Relaxed structures from a DFT study of these cases:
- a 2-atom Al cluster on α-cristobalite SiO2(101) with 2.4 OSiMe3 and 2.4 OH per nm²
- a single Al adatom on α-cristobalite SiO2(101) with 2.4 OSiMe3 and 2.4 OH per nm²
- a 3-atom Al cluster on α-cristobalite SiO2(101) with 2.4 OSiMe3 and 2.4 OH per nm²
- a 4-atom Al cluster on α-cristobalite SiO2(101) with 2.4 OSiMe3 and 2.4 OH per nm²
- a 5-atom Al cluster on α-cristobalite SiO2(101) with 2.4 OSiMe3 and 2.4 OH per nm²
- a 6-atom Al cluster on α-cristobalite SiO2(101) with 2.4 OSiMe3 and 2.4 OH per nm²

They can include metastable forms and reference structures, such as a clean host or a free molecule. Learned potentials proposed many of the starting structures, and made any amorphous part.

A slab (Al6C12H48O64Si36), relaxed in r2SCAN+rVV10 with the first 40 atoms held:
166
Lattice="12.8567 0 0 -2.0524 12.6918 0 0 0 30.6" pbc="T T F"
H 7.08 2.814 2
H 3.353 5.987 2
H -0.375 9.16 2
H 8.755 12.333 2
H 1.73 0.184 2.474
H 10.859 3.357 2.474
H 7.132 6.53 2.474
H 3.405 9.703 2.474
O 5.86 1.102 3.332
O 2.133 4.275 3.332
O 11.262 7.448 3.332
O 7.535 10.621 3.332
Si 6.589 2.542 3.355
Si 2.862 5.715 3.355
Si -0.866 8.888 3.355
Si 8.264 12.061 3.355
Si 2.254 0.294 3.843
O 9.266 0.518 3.774
Si 11.383 3.467 3.843
O 5.539 3.691 3.774
Si 7.656 6.64 3.843
O 1.812 6.864 3.774
Si 3.929 9.813 3.843
O 10.942 10.037 3.774
O 0 2.816 3.898
O 9.129 5.989 3.898
O 5.402 9.162 3.898
O 1.675 12.335 3.898
Si 5.232 0.017 4.345
O 2.383 1.84 4.29
Si 1.505 3.19 4.345
O 11.512 5.013 4.29
Si 10.634 6.363 4.345
O 7.785 8.186 4.29
Si 6.907 9.536 4.345
O 4.058 11.358 4.29
O 7.806 2.577 4.414
O 4.078 5.75 4.414
O 0.351 8.923 4.414
O 9.48 12.096 4.414
Si 9.102 1.725 4.834
Si 5.374 4.893 4.844
Si 1.642 8.065 4.832
O 10.412 2.669 4.865
O 6.68 5.848 4.867
O 2.956 9.007 4.868
Si 10.785 11.237 4.853
O -0.773 12.195 4.863
O 5.293 0.683 5.811
O 1.584 3.799 5.847
O 10.734 7.004 5.829
O 6.854 10.059 5.896
O 8.875 1.143 6.317
O 5.168 4.297 6.326
O 1.357 7.446 6.291
O 10.64 10.643 6.348
O 9.653 5.057 7.143
O 2.321 11.346 7.134
O 0.589 1.819 7.222
Si 4.919 0.172 7.295
Si 1.2 3.31 7.339
Si 10.317 6.523 7.312
O 3.623 6.869 7.489
Si 6.551 9.712 7.458
O 11.137 0.634 7.562
O 5.873 8.254 7.612
Si 9.643 1.205 7.73
O 7.393 3.808 7.666
Si 2.125 7.44 7.699
Si 5.863 4.309 7.78
O 0.019 10.215 7.767
Si -1.522 10.682 7.814
O 3.771 1.124 7.91
O 0.07 4.296 7.944
O 9.212 7.531 7.911
O 5.525 10.768 8.134
O 6.223 0.293 8.231
Si 12.587 0.887 8.231
Si 8.886 4.1 8.195
Si 1.555 10.424 8.229
O 9.716 2.718 8.317
O 2.467 3.345 8.341
O 11.576 6.5 8.325
O 2.235 8.944 8.301
O 7.936 9.772 8.292
O 5.848 5.794 8.433
Si 4.96 7.154 8.365
O -1.575 12.171 8.438
O 5.064 3.301 8.74
O 1.325 6.492 8.736
O 8.83 0.297 8.769
O 10.526 9.668 8.775
Si 3.706 2.43 8.858
Si -0.038 5.621 8.87
Si 9.136 8.845 8.856
Si 5.386 12.178 8.916
O 1.749 11.158 9.64
O 12.45 1.58 9.693
H 11.96 2.408 9.729
O 8.896 4.769 9.677
H 8.3 5.508 9.834
O 4.494 7.582 9.845
O 3.552 1.997 10.397
H 8.045 2.402 10.403
O -0.228 5.167 10.396
O 8.9 8.368 10.37
H 5.917 9.358 10.451
O 5.118 12.075 10.503
H 2.524 4.947 10.845
H 6.366 2.236 10.903
H 6.58 6.367 10.913
H 7.126 10.546 10.902
H 4.283 4.811 11.041
Al 3.337 8 11.03
H 10.208 0.292 11.088
C 7.399 2.114 11.234
H 10.292 3.247 11.167
H 9.949 6.354 11.225
C 6.596 9.658 11.245
Al 1.791 10.803 11.311
H 3.441 9.904 11.436
C 3.318 4.597 11.512
H 0.793 2.343 11.595
H 10.593 10.89 11.594
Si 7.775 0.358 11.724
Al 0.821 8.353 11.731
Si 7.849 8.374 11.655
Si 3.208 2.754 11.835
C 7.075 6.684 11.836
Si 11.883 4.995 11.867
Al -0.856 10.235 11.912
C 9.61 0.169 11.993
H 11.668 2.478 11.985
H 7.593 2.823 12.043
C 11.022 3.352 11.974
H 7.777 5.908 12.144
C 10.596 6.295 12.096
H 5.991 9.942 12.107
C 1.551 2.096 12.335
H 11.032 7.282 12.252
H 1.627 1.003 12.354
H 3.268 5.171 12.442
H 7.811 11.902 12.446
H 6.289 6.739 12.597
H 9.923 0.946 12.695
H 10.451 3.344 12.909
H 5.442 2.579 12.973
H 9.986 6.048 12.969
H 1.185 4.613 13.091
C 4.409 2.304 13.178
C 0.281 5.197 13.236
C 8.678 8.897 13.24
Al 3.179 9.279 13.155
H 9.057 9.918 13.154
H 3.824 12.441 13.243
H 1.219 2.42 13.322
C 4.905 12.549 13.319
H 4.368 1.235 13.393
H 0.579 6.247 13.359
H 9.495 8.256 13.567
Al 0.898 10.43 13.697
H 5.308 11.597 13.677
H 7.921 8.898 14.031
H 7.16 0.606 14.09
H 4.098 2.824 14.089
H -0.173 4.891 14.184

A slab (Al6C12H48O64Si36), relaxed in PBEsol with the first 40 atoms held:
166
Lattice="12.8567 0 0 -2.0524 12.6918 0 0 0 30.6" pbc="T T F"
H 7.08 2.814 2
H 3.353 5.987 2
H -0.375 9.16 2
H 8.755 12.333 2
H 1.73 0.184 2.474
H 10.859 3.357 2.474
H 7.132 6.53 2.474
H 3.405 9.703 2.474
O 5.86 1.102 3.332
O 2.133 4.275 3.332
O 11.262 7.448 3.332
O 7.535 10.621 3.332
Si 6.589 2.542 3.355
Si 2.862 5.715 3.355
Si -0.866 8.888 3.355
Si 8.264 12.061 3.355
Si 2.254 0.294 3.843
O 9.266 0.518 3.774
Si 11.383 3.467 3.843
O 5.539 3.691 3.774
Si 7.656 6.64 3.843
O 1.812 6.864 3.774
Si 3.929 9.813 3.843
O 10.942 10.037 3.774
O 0 2.816 3.898
O 9.129 5.989 3.898
O 5.402 9.162 3.898
O 1.675 12.335 3.898
Si 5.232 0.017 4.345
O 2.383 1.84 4.29
Si 1.505 3.19 4.345
O 11.512 5.013 4.29
Si 10.634 6.363 4.345
O 7.785 8.186 4.29
Si 6.907 9.536 4.345
O 4.058 11.358 4.29
O 7.806 2.577 4.414
O 4.078 5.75 4.414
O 0.351 8.923 4.414
O 9.48 12.096 4.414
Si 9.105 1.72 4.848
O 10.416 2.672 4.883
Si 5.379 4.891 4.859
O 6.687 5.847 4.883
Si 1.651 8.068 4.851
O 2.964 9.016 4.882
Si 10.781 11.234 4.866
O -0.768 12.192 4.881
O 5.301 0.631 5.848
O 10.675 6.992 5.844
O 1.516 3.797 5.863
O 6.935 10.148 5.858
O 8.872 1.117 6.329
O 1.419 7.493 6.345
O 5.179 4.298 6.356
O 10.588 10.644 6.366
O 2.161 11.384 7.245
Si 4.872 0.171 7.341
O 0.496 1.879 7.333
O 9.639 5.058 7.271
O 5.924 8.207 7.301
Si 1.137 3.366 7.385
Si 10.274 6.548 7.351
Si 6.539 9.705 7.369
O 11.105 0.555 7.65
O 3.652 6.942 7.645
O 7.388 3.77 7.746
Si 9.607 1.152 7.771
Si 5.868 4.32 7.827
Si 2.152 7.53 7.789
O -0.086 10.101 7.788
Si -1.6 10.673 7.85
O 3.746 1.189 7.908
O 0.04 4.37 8.044
O 9.158 7.554 7.957
O 5.42 10.702 7.997
Si 12.546 0.877 8.328
O 2.446 3.425 8.34
Si 8.884 4.056 8.305
O 11.574 6.612 8.314
Si 5.105 7.227 8.306
Si 1.41 10.428 8.329
O 6.138 0.225 8.35
O 9.71 2.661 8.362
O 5.905 5.823 8.45
O 2.228 9.027 8.42
O 7.82 9.776 8.355
O -1.537 12.182 8.452
O 8.753 0.235 8.787
O 5.028 3.356 8.818
O 1.325 6.586 8.802
Si 3.657 2.488 8.878
Si -0.054 5.741 8.916
Si 9.032 8.859 8.923
O 10.393 9.739 8.851
Si 5.342 12.05 8.907
O 12.41 1.475 9.837
O 8.912 4.618 9.83
O 4.994 7.837 9.812
O 1.439 11.073 9.823
H 12.008 2.356 9.923
H 4.628 8.735 9.896
H 1.119 11.987 9.926
H 8.422 5.433 10.036
O 3.398 1.957 10.381
O 8.753 8.387 10.432
O -0.28 5.428 10.487
O 5.165 11.678 10.469
H 0.16 8.552 10.586
H 7.768 2.165 10.892
H 11.289 8.276 10.919
H 6.049 1.738 11.09
H 3.937 4.92 11.251
C -0.555 8.178 11.337
H 9.956 0.219 11.421
H 0.954 3.664 11.483
C 7.045 1.658 11.552
H 7.037 5.959 11.581
H 2.365 6.762 11.623
H 6.382 9.865 11.592
H 5.289 3.9 11.811
Si -0.112 6.439 11.823
Si 3.183 2.628 11.905
Si 5.484 12.577 11.858
H 0.814 1.975 12.023
C 4.234 4.162 11.993
Si 8.169 8.136 11.972
H 8.739 5.665 12.085
H 5.702 8.296 12.085
C 1.369 2.915 12.175
C 7.863 6.314 12.222
H -0.481 8.85 12.207
C 6.537 8.994 12.245
C 7.304 12.53 12.262
C 1.66 6.477 12.419
H 7.029 2.213 12.507
H 7.663 11.521 12.514
H 1.98 5.515 12.848
H 10.609 5.723 12.896
H 3.408 11.709 12.924
H 3.291 0.395 13.04
H 4.181 4.623 12.996
H 9.637 9.847 13.022
H 9.55 0.489 13.132
H 4.848 1.26 13.171
C 3.755 1.386 13.175
H 1.191 3.258 13.208
C 11.676 5.709 13.161
H 1.723 7.251 13.208
H 10.352 8.224 13.189
C 9.407 8.784 13.202
C 4.467 11.798 13.213
H 11.965 4.662 13.343
H 7.515 6.183 13.266
H 6.504 9.345 13.295
H 4.835 10.785 13.447
H 11.799 6.262 14.106
H 4.523 12.4 14.137
H 3.444 1.757 14.172
H 8.975 8.696 14.214
Al 3.56 6.695 15.225
Al 6.995 4.09 15.405
Al 5.173 8.618 15.655
Al 5.356 2.229 16.076
Al 6.296 6.343 16.177
Al 4.284 4.581 16.307

A slab (Al6C12H48O64Si36), relaxed in rev-vdW-DF2 with the first 40 atoms held:
166
Lattice="12.8567 0 0 -2.0524 12.6918 0 0 0 30.6" pbc="T T F"
H 7.08 2.814 2
H 3.353 5.987 2
H -0.375 9.16 2
H 8.755 12.333 2
H 1.73 0.184 2.474
H 10.859 3.357 2.474
H 7.132 6.53 2.474
H 3.405 9.703 2.474
O 5.86 1.102 3.332
O 2.133 4.275 3.332
O 11.262 7.448 3.332
O 7.535 10.621 3.332
Si 6.589 2.542 3.355
Si 2.862 5.715 3.355
Si -0.866 8.888 3.355
Si 8.264 12.061 3.355
Si 2.254 0.294 3.843
O 9.266 0.518 3.774
Si 11.383 3.467 3.843
O 5.539 3.691 3.774
Si 7.656 6.64 3.843
O 1.812 6.864 3.774
Si 3.929 9.813 3.843
O 10.942 10.037 3.774
O 0 2.816 3.898
O 9.129 5.989 3.898
O 5.402 9.162 3.898
O 1.675 12.335 3.898
Si 5.232 0.017 4.345
O 2.383 1.84 4.29
Si 1.505 3.19 4.345
O 11.512 5.013 4.29
Si 10.634 6.363 4.345
O 7.785 8.186 4.29
Si 6.907 9.536 4.345
O 4.058 11.358 4.29
O 7.806 2.577 4.414
O 4.078 5.75 4.414
O 0.351 8.923 4.414
O 9.48 12.096 4.414
Si 9.104 1.718 4.852
O 10.418 2.672 4.893
Si 5.378 4.888 4.866
O 6.689 5.847 4.893
Si 1.649 8.065 4.858
O 2.965 9.016 4.893
Si 10.779 11.231 4.874
O -0.766 12.192 4.892
O 5.286 0.64 5.847
O 10.676 7.012 5.839
O 1.523 3.81 5.861
O 6.926 10.158 5.859
O 8.864 1.1 6.328
O 1.409 7.474 6.349
O 5.181 4.278 6.36
O 10.585 10.625 6.371
O 9.584 5.083 7.235
Si 4.825 0.204 7.34
O 0.464 1.894 7.317
Si 10.228 6.576 7.338
O 5.852 8.238 7.296
O 2.112 11.411 7.266
Si 1.101 3.388 7.377
Si 6.485 9.735 7.367
O 11.095 0.516 7.661
O 3.626 6.884 7.681
Si 9.605 1.145 7.769
O 7.379 3.724 7.787
Si 5.867 4.311 7.837
Si 2.133 7.512 7.802
O -0.103 10.057 7.83
O 3.694 1.241 7.875
O 9.102 7.599 7.907
Si -1.612 10.66 7.864
O -0.018 4.404 7.986
O 5.363 10.756 7.962
Si 12.544 0.871 8.321
O 9.747 2.671 8.324
Si 8.893 4.054 8.293
O 11.505 6.636 8.337
Si 5.09 7.215 8.309
Si 1.401 10.415 8.347
O 6.085 0.279 8.361
O 2.384 3.462 8.374
O 5.942 5.834 8.422
O 2.251 9.025 8.402
O 7.748 9.803 8.384
O -1.512 12.185 8.435
O 8.717 0.269 8.794
O 4.984 3.389 8.836
O 1.265 6.607 8.822
Si 3.61 2.516 8.881
Si -0.113 5.747 8.907
Si 8.973 8.876 8.918
O 10.337 9.763 8.867
Si 5.294 12.092 8.899
O 12.411 1.472 9.833
O 8.966 4.631 9.816
O 4.994 7.807 9.829
H 11.979 2.337 9.937
H 4.544 8.662 9.949
O 1.444 11.04 9.856
H 8.456 5.43 10.028
H 1.096 11.938 9.993
O 3.362 1.962 10.383
O 8.699 8.35 10.415
O -0.337 5.382 10.468
O 5.118 11.722 10.464
H 0.005 8.501 10.629
H 7.758 2.215 10.786
H 11.133 8.199 10.912
H 6.039 1.812 11.009
H 3.768 4.974 11.167
H 6.808 6.014 11.243
H 9.935 0.321 11.337
C -0.726 8.111 11.356
H 6.292 9.848 11.359
C 7.035 1.74 11.469
H 0.844 3.554 11.467
H 5.182 4.041 11.71
H 2.197 6.742 11.733
Si -0.266 6.366 11.836
Si 5.47 12.658 11.826
Si 3.138 2.661 11.899
C 4.122 4.253 11.92
Si 8.004 8.093 11.912
H 0.806 1.896 12.106
H 8.339 5.578 12.085
C 7.505 6.294 12.051
C 1.31 2.871 12.19
H 5.575 8.48 12.236
H -0.685 8.774 12.235
C 6.464 9.122 12.165
C 7.307 12.628 12.194
H 7.032 2.333 12.399
H 7.688 11.627 12.437
C 1.477 6.46 12.516
H 10.423 5.489 12.69
H 4.072 4.742 12.907
H 3.408 11.816 12.929
H 3.399 0.45 13.029
H 1.813 5.526 12.983
H 6.94 6.183 12.993
H 9.568 0.593 13.055
C 11.452 5.547 13.073
H 9.557 9.623 13.1
H 6.559 9.682 13.107
H 4.872 1.435 13.22
C 3.776 1.472 13.192
H 1.132 3.262 13.205
C 9.235 8.578 13.232
C 4.465 11.907 13.214
H 11.794 4.518 13.264
H 1.497 7.253 13.283
H 10.129 7.945 13.25
H 4.827 10.9 13.465
H 11.433 6.081 14.034
H 4.525 12.524 14.125
H 3.414 1.803 14.181
H 8.746 8.498 14.218
Al 7.448 4.127 15.384
Al 3.844 6.852 15.414
Al 5.512 8.706 16.005
Al 5.811 2.306 16.199
Al 6.7 6.387 16.164
Al 4.644 4.644 16.272

A slab (Al6C12H48O64Si36), relaxed in PBEsol with the first 40 atoms held:
166
Lattice="12.8567 0 0 -2.0524 12.6918 0 0 0 30.6" pbc="T T F"
H 7.08 2.814 2
H 3.353 5.987 2
H -0.375 9.16 2
H 8.755 12.333 2
H 1.73 0.184 2.474
H 10.859 3.357 2.474
H 7.132 6.53 2.474
H 3.405 9.703 2.474
O 5.86 1.102 3.332
O 2.133 4.275 3.332
O 11.262 7.448 3.332
O 7.535 10.621 3.332
Si 6.589 2.542 3.355
Si 2.862 5.715 3.355
Si -0.866 8.888 3.355
Si 8.264 12.061 3.355
Si 2.254 0.294 3.843
O 9.266 0.518 3.774
Si 11.383 3.467 3.843
O 5.539 3.691 3.774
Si 7.656 6.64 3.843
O 1.812 6.864 3.774
Si 3.929 9.813 3.843
O 10.942 10.037 3.774
O 0 2.816 3.898
O 9.129 5.989 3.898
O 5.402 9.162 3.898
O 1.675 12.335 3.898
Si 5.232 0.017 4.345
O 2.383 1.84 4.29
Si 1.505 3.19 4.345
O 11.512 5.013 4.29
Si 10.634 6.363 4.345
O 7.785 8.186 4.29
Si 6.907 9.536 4.345
O 4.058 11.358 4.29
O 7.806 2.577 4.414
O 4.078 5.75 4.414
O 0.351 8.923 4.414
O 9.48 12.096 4.414
Si 1.651 8.073 4.842
Si 9.103 1.715 4.865
O 10.415 2.67 4.884
Si 5.378 4.891 4.871
O 6.693 5.838 4.881
O 2.966 9.016 4.881
Si 10.775 11.235 4.86
O -0.769 12.188 4.882
O 7.014 10.147 5.847
O 5.32 0.633 5.851
O 1.483 3.783 5.87
O 10.721 6.96 5.85
O 1.395 7.514 6.332
O 10.518 10.642 6.346
O 8.862 1.156 6.368
O 5.172 4.346 6.392
O 5.836 8.242 7.208
O 1.951 11.491 7.154
Si 4.776 0.218 7.323
O 9.52 5.099 7.291
Si 10.211 6.576 7.331
Si 6.501 9.718 7.322
O 0.327 1.951 7.374
Si 1.015 3.419 7.387
O 3.567 7.015 7.728
O 3.714 1.333 7.824
Si 2.078 7.631 7.792
O 9.075 7.636 7.773
O -0.202 10.083 7.786
Si -1.698 10.698 7.836
O 5.371 10.78 7.784
O 10.965 0.566 7.85
Si 9.47 1.176 7.878
Si 5.737 4.43 7.917
O 7.258 3.863 7.953
O -0.043 4.503 7.977
Si 8.793 4.117 8.345
Si 5.035 7.36 8.319
Si 1.284 10.511 8.268
O 5.951 0.135 8.44
Si 12.452 0.914 8.396
O 9.547 2.705 8.45
O 2.282 3.457 8.397
O 11.401 6.63 8.423
O 2.165 9.15 8.364
O 7.681 9.737 8.437
O -1.599 12.221 8.39
O 5.794 5.939 8.51
O 8.54 0.278 8.846
O 1.184 6.739 8.786
O 10.272 9.788 8.842
Si 3.531 2.545 8.888
O 4.85 3.494 8.897
Si -0.137 5.818 8.932
Si 8.961 8.83 8.874
Si 5.211 11.968 8.884
O 1.304 11.208 9.739
O 4.982 8.113 9.758
H 4.851 9.082 9.794
H 0.991 12.125 9.831
O 12.282 1.502 9.891
O 8.926 4.838 9.877
H 8.793 5.818 9.939
O 3.224 1.9 10.332
O 8.799 8.098 10.312
O 5.076 11.245 10.324
H 0.114 2.003 10.361
O -0.239 5.522 10.519
H 0.762 8.704 10.657
H 2.816 6.954 11.006
H -0.96 8.411 10.999
H 7.852 11.001 11.11
H 5.387 0.929 11.196
H 9.615 10.787 11.262
H 2.597 5.235 11.394
C 0.061 8.278 11.389
H 0.857 3.554 11.491
H 2.351 10.4 11.536
Al 9.302 3.953 11.638
C 2.324 6.256 11.7
Si 0.472 6.49 11.718
C 8.644 10.545 11.726
H 7.056 1.238 11.75
H 6.04 8.193 11.763
C 6.137 0.645 11.948
Si 8.504 8.698 11.88
Si 4.545 11.543 11.906
Si 2.85 2.041 11.968
H 3.611 9.282 12.139
H -0.025 12.407 12.148
H 0.35 1.967 12.187
C 1.138 2.743 12.184
C 3.197 10.302 12.231
Al 9.944 1.585 12.28
H 5.093 3.071 12.343
H 0.155 8.875 12.312
H 7.015 6.845 12.393
C 6.89 7.944 12.413
H 1.693 12.471 12.627
C 2.79 0.319 12.669
H 3.787 4.214 12.738
H 2.744 6.43 12.704
H 8.625 11.044 12.707
C 4.092 3.158 12.793
H 5.776 0.94 12.945
H 10.798 8.39 12.862
H 9.729 6.956 13.108
C 9.772 8.062 13.074
H 1.088 3.176 13.198
H 6.298 10.297 13.2
C 5.847 11.298 13.204
H 6.652 12.055 13.15
H 2.824 10.406 13.263
C -0.215 5.927 13.36
H -0.155 4.827 13.454
H 11.589 6.254 13.462
H 6.651 8.211 13.454
Al 7.645 3.726 13.633
H 2.479 0.384 13.726
H 4.191 2.9 13.861
Al 10.269 4.198 13.937
H 9.498 8.422 14.08
H 0.344 6.369 14.201
H 5.339 11.432 14.176
Al 10.998 1.886 14.585
Al 8.822 2.708 15.645

A slab (Al6C12H48O64Si36), relaxed in rev-vdW-DF2 with the first 40 atoms held:
166
Lattice="12.8567 0 0 -2.0524 12.6918 0 0 0 30.6" pbc="T T F"
H 7.08 2.814 2
H 3.353 5.987 2
H -0.375 9.16 2
H 8.755 12.333 2
H 1.73 0.184 2.474
H 10.859 3.357 2.474
H 7.132 6.53 2.474
H 3.405 9.703 2.474
O 5.86 1.102 3.332
O 2.133 4.275 3.332
O 11.262 7.448 3.332
O 7.535 10.621 3.332
Si 6.589 2.542 3.355
Si 2.862 5.715 3.355
Si -0.866 8.888 3.355
Si 8.264 12.061 3.355
Si 2.254 0.294 3.843
O 9.266 0.518 3.774
Si 11.383 3.467 3.843
O 5.539 3.691 3.774
Si 7.656 6.64 3.843
O 1.812 6.864 3.774
Si 3.929 9.813 3.843
O 10.942 10.037 3.774
O 0 2.816 3.898
O 9.129 5.989 3.898
O 5.402 9.162 3.898
O 1.675 12.335 3.898
Si 5.232 0.017 4.345
O 2.383 1.84 4.29
Si 1.505 3.19 4.345
O 11.512 5.013 4.29
Si 10.634 6.363 4.345
O 7.785 8.186 4.29
Si 6.907 9.536 4.345
O 4.058 11.358 4.29
O 7.806 2.577 4.414
O 4.078 5.75 4.414
O 0.351 8.923 4.414
O 9.48 12.096 4.414
Si 1.651 8.071 4.846
Si 9.101 1.712 4.87
O 10.416 2.669 4.895
Si 5.376 4.886 4.881
O 6.693 5.837 4.892
O 2.967 9.018 4.891
Si 10.773 11.232 4.865
O -0.768 12.188 4.893
O 7.005 10.157 5.846
O 5.319 0.642 5.853
O 1.47 3.803 5.866
O 10.721 6.965 5.853
O 1.398 7.49 6.329
O 10.507 10.621 6.344
O 8.842 1.133 6.365
O 5.157 4.322 6.397
O 1.943 11.49 7.146
O 5.799 8.251 7.203
Si 4.755 0.231 7.322
O 0.311 1.944 7.342
O 9.459 5.104 7.258
Si 10.167 6.578 7.32
Si 6.466 9.733 7.315
Si 0.979 3.428 7.374
O 9.029 7.653 7.739
O 10.956 0.52 7.829
O 3.677 1.347 7.804
O 3.556 6.963 7.766
Si 2.069 7.6 7.798
O -0.204 10.047 7.779
Si -1.7 10.674 7.834
O 5.332 10.803 7.765
Si 9.465 1.159 7.87
Si 5.727 4.396 7.927
O 7.239 3.789 7.962
O -0.108 4.489 7.97
Si 8.777 4.097 8.329
Si 5.038 7.334 8.321
Si 1.286 10.491 8.256
Si 12.447 0.892 8.362
O 9.575 2.702 8.417
O 2.239 3.479 8.398
O 11.333 6.616 8.446
O 2.18 9.133 8.352
O 7.645 9.76 8.438
O -1.583 12.207 8.374
O 5.92 0.157 8.459
O 5.827 5.92 8.492
O 1.133 6.728 8.769
O 10.253 9.78 8.843
O 8.524 0.284 8.856
Si 3.48 2.548 8.887
O 4.81 3.492 8.92
Si -0.191 5.807 8.936
Si 8.924 8.837 8.857
Si 5.185 11.979 8.886
O 1.301 11.199 9.727
O 5.009 8.082 9.768
H 4.842 9.044 9.813
H 0.908 12.085 9.823
O 12.273 1.483 9.863
O 8.909 4.839 9.854
H 8.744 5.812 9.908
O 3.125 1.883 10.315
H 0.063 2.076 10.278
O 8.754 8.098 10.291
O 5.064 11.239 10.323
O -0.258 5.512 10.53
H 0.752 8.715 10.572
H 2.867 7.034 10.933
H -0.95 8.37 10.946
H 2.633 5.283 11.032
H 7.801 11.005 11.103
H 5.237 0.803 11.17
C 0.081 8.281 11.322
H 9.567 10.822 11.26
H 0.738 3.534 11.503
C 2.395 6.238 11.525
H 2.374 10.204 11.47
Al 9.217 3.969 11.677
Si 0.537 6.498 11.678
C 8.598 10.558 11.717
H 6.86 1.212 11.775
C 5.978 0.564 11.944
Si 2.696 1.965 11.945
H 6.011 8.257 11.88
Si 8.492 8.7 11.865
Si 4.483 11.483 11.9
H 3.661 9.169 12.148
H -0.312 12.379 12.052
Al 9.891 1.555 12.181
H 0.194 1.964 12.187
C 1.001 2.711 12.187
H 0.166 8.898 12.231
C 3.193 10.166 12.197
H 6.975 6.839 12.327
H 4.924 3.017 12.364
C 6.892 7.933 12.446
H 1.429 12.293 12.415
H 2.876 6.237 12.516
C 2.576 0.201 12.557
H 8.57 11.041 12.704
C 3.932 3.044 12.835
H 3.595 4.09 12.839
H 10.014 7.017 12.825
H 5.568 0.823 12.931
H 10.776 8.64 12.892
C 9.834 8.089 13
H 0.988 3.142 13.201
H 2.768 10.273 13.208
C 5.759 11.293 13.244
H 6.552 12.057 13.202
H 6.224 10.302 13.282
C -0.012 6.02 13.399
H 6.729 8.125 13.518
H 2.339 0.211 13.634
Al 7.402 3.797 13.553
H 0.023 4.938 13.579
H -1.029 6.376 13.616
H 4.054 2.733 13.884
H 9.493 8.191 14.043
Al 9.984 4.235 14.066
H 0.664 6.504 14.125
H 5.217 11.44 14.195
Al 10.753 1.901 14.606
Al 8.427 2.497 15.557
